When HfZr3P4 (No. 221) is calculated with r2SCAN meta-GGA, the unscreened Drude ħω_p is 6.69 eV, the energy of the lowest-lying plasmon is 19.05 eV, the plasmonic figure of merit −ε′/ε″ at 633 nm is 0.12, the solar absorptivity of the opaque material is 39 %, the visible light transmission (VLT) through a 10 nm film is 45 % and the absorptive part ε_2 of the interband dielectric function averaged from 800 to 2500 nm is 14.

We ran r2SCAN meta-GGA on Ba2SnGe2 (No. 65) and found that its DOS(E_F) is 0.35 per eV per atom.

We ran r2SCAN meta-GGA on Sr5Ge2P (No. 140) and found that its mean net atomic charge of Sr from Bader analysis is 1.26 e, its mean net atomic charge of Ge from Bader analysis is -1.89 e and its mean net atomic charge of P from Bader analysis is -2.17 e.

We ran r2SCAN meta-GGA on Y5S4 (No. 166) and found that its absorptive part of the interband relative permittivity at 0.5 eV is 87, its absorptive part of the interband relative permittivity at 0.75 eV is 55, its absorptive part of the interband relative permittivity at 1 eV is 26, its absorptive part of the interband relative permittivity at 1.25 eV is 17, its absorptive part of the interband relative permittivity at 1.5 eV is 10 and its absorptive part of the interband relative permittivity at 2 eV is 4.5.

We ran r2SCAN meta-GGA on Cu2AuZn (No. 119) and found that its shear modulus is 38.1 GPa, its Young's modulus is 105 GPa, its negative ratio of transverse to axial strain is 0.38, its volumetric mass density is 11.9 g/cm³, its bulk modulus −V(∂P/∂V) is 149 GPa and its universal elastic anisotropy index is 1.7.

When Pb3Te2I2 (C2/m) is calculated with r²SCAN+rVV10, the heat of formation is -0.57 eV atom⁻¹.

We ran r2SCAN meta-GGA on La2PdGa3Ge4 (No. 115) and found that its ratio of absorption cross-section to particle volume for a small sphere suspended in water at wavelengths of 400 to 700 nm is 13 μm²/μm³ and its ratio of absorption cross-section to particle volume for a small sphere suspended in water at wavelengths of 700 to 1350 nm is 4.1 μm²/μm³.

When ScMnC (No. 12) is calculated with r²SCAN + SOC, the magneto-crystalline anisotropy energy density K_MCA is 0.16 MJ/m³ and the magnetocrystalline energy is 0.036 meV per magnetic atom.

When MgAg3Ga3 (No. 148) is calculated with r2SCAN meta-GGA, the DOS(E_F) is 0.22 per eV per atom.

When Nb2VIn (No. 123) is calculated with r2SCAN meta-GGA, the absorptive part of the interband relative permittivity at 3 eV is 21 and the absorptive part of the interband relative permittivity at 5 eV is 11.

When Ba2PtZn7 (P-4m2) is calculated with r2SCAN meta-GGA, the calculated bandgap energy is 0.00 eV.

When Na2CoGeO4 (No. 7) is calculated with r²SCAN+U, the μ_Co is 2.50 μ_B. When Na2CoGeO4 (phase not stated) is measured, the ordered moment is 3 μB (for Co, 1.2 K).

We ran r2SCAN meta-GGA on ZrNiSb (Pnma) and found that its 450 nm reflectance is 45 %, its 550 nm reflectance is 48 %, its 633 nm reflectance is 48 % and its 650 nm reflectance is 48 %.

When Cs3CePu2Te6 (C2/m) is calculated with r²SCAN+rVV10, the average volume of cesium atoms by Bader partitioning is 40.8 Å^3, the average volume of cerium atoms by Bader partitioning is 23.2 Å^3, the average volume of plutonium atoms by Bader partitioning is 23.9 Å^3 and the average volume of tellurium atoms by Bader partitioning is 50.2 Å^3.

We ran HSE06 hybrid DFT on Tl2CuSnS4 (No. 82) and found that its calculated bandgap energy is 1.13 eV.

We ran r2SCAN meta-GGA on Ca2Ir2Ga3Al (No. 8) and found that its cell volume per atom is 19.5 Å3/atom.

We ran r²SCAN+rVV10 on PdVSe4 (No. 8) and found that its magnetisation μ_0M is 0.090 T and its spin polarization at the Fermi level is 22 %.

When La2MgInN (No. 123) is calculated with r2SCAN meta-GGA, the Mg–N nearest-neighbor distance is 2.26 Å, the La–N nearest-neighbor distance is 2.58 Å and the La–In nearest-neighbor distance is 3.43 Å.

We ran r²SCAN+rVV10 on Ba2Cu2As3 (No. 63) and found that its partial DOS of Ba 5d states at E_F per eV and Ba atom is 0.15, its partial DOS of Cu 3d states at E_F per eV and Cu atom is 0.11, its partial DOS of As 4s states at E_F per eV and As atom is 0.009 and its partial DOS of As 4p states at E_F per eV and As atom is 0.33.

When CsKNbSeS2 (No. 2) is calculated with r²SCAN+rVV10, the hole effective mass along [100] is 1.1 m₀ and the m*_h (∥ [01−1]) is 18 m₀.

We ran r²SCAN + SOC on C4H2ClF6N3O (P-1) and found that its valence-band spin splitting Δ_v is 0.00 meV, its valence-band spin-splitting coefficient α is 0.00 eV Å, its energy separation of the spin-split conduction bands is 0.00 meV and its k-linear conduction-band spin-splitting coefficient is 0.00 eV Å.

When AgAsSe2 (No. 156) is calculated with r²SCAN+rVV10, the m_h* (ab plane) is 0.083 m₀ and the hole effective mass along the c axis is 2.7 m₀.

When CaRu2B6 (No. 71) is calculated with r2SCAN meta-GGA, the 4d-projected electron count per Ru site in the occupied bands is 7.1, the occupied Ru 4d band center relative to the Fermi level is -3.78 eV, the 2p-projected electron count per B site in the occupied bands is 2.5 and the occupied B 2p band center relative to the Fermi level is -5.06 eV.

When Ba8Pd2Ag (C2/m) is calculated with r2SCAN meta-GGA, the Drude plasma energy ħΩ_p is 1.78 eV, the root-mean-square Fermi velocity is 3.08 ×10⁵ m/s, the product of resistivity and mean free path is 50.4 ×10⁻¹⁶ Ω m², the lowest Drude plasma frequency is 1.74 eV, the largest principal plasma frequency is 1.84 eV and the figure of merit ρλ along the optimal transport axis is 47.3 ×10⁻¹⁶ Ω m².

When Mg2RuIn (Imm2) is calculated with r2SCAN meta-GGA, the Mg–Ru nearest-neighbor distance is 2.74 Å and the Ru–In nearest-neighbor distance is 2.78 Å.

We ran r²SCAN+U shifted to the HSE06 gap on Tl2Ni(SeO4)2·6H2O (P21/c) and found that its E_onset (direct absorption, α = 1/μm) is 5.53 eV, its calculated blueshift of the absorption onset from the bandgap is 0.21 eV, its E_onset (direct absorption, α = 10/μm) is 5.78 eV, its absorption coefficient at 589 nm from direct transitions is 0.00 per μm and its ideal solar cell efficiency for a 0.5 μm thick absorber with direct absorption only is 0.0 %.

When Tl2CaMnI6 (No. 146) is calculated with r²SCAN+U+rVV10, the heat of formation is -1.04 eV atom⁻¹.

We ran r2SCAN meta-GGA on Mg3MnTa3N8 (R-3m) and found that its DOS(E_F) is 0.16 per eV per atom.

We ran r2SCAN meta-GGA on Li2InSn (No. 59) and found that its mean net atomic charge of Li from Bader analysis is 0.86 e, its mean net atomic charge of In from Bader analysis is -0.56 e and its mean net atomic charge of Sn from Bader analysis is -1.17 e.

When Mg2FePd9 (No. 123) is calculated with r2SCAN meta-GGA, the 3d-projected electron count per Fe site in the occupied bands is 6.3, the occupied Fe 3d band center relative to the Fermi level is -3.97 eV, the 4d-projected electron count per Pd site in the occupied bands is 9.4 and the occupied Pd 4d band center relative to the Fermi level is -2.68 eV.

When Sc3In2Te6 (No. 12) is calculated with r²SCAN+rVV10, the average volume of scandium atoms by Bader partitioning is 12.0 Å^3, the average volume of indium atoms by Bader partitioning is 25.0 Å^3 and the average volume of tellurium atoms by Bader partitioning is 41.9 Å^3.

We ran r2SCAN meta-GGA on BaLaNi4Si2 (No. 187) and found that its DOS(E_F) is 0.65 per eV per atom.